r2SCAN on PBEsol geometries predicts that randomly distributed Si vacancies in TiSi (Pnma) (3.1 per 100 lattice sites, i.e. 6% of the Si sublattice, ferromagnetic initialization) (remark: this functional tends to overestimate metals' moments; relaxed without spin) has an average local moment magnitude of 0.03 Bohr magnetons and a maximum magnitude of the on-site magnetic moment of 0.65 Bohr magnetons.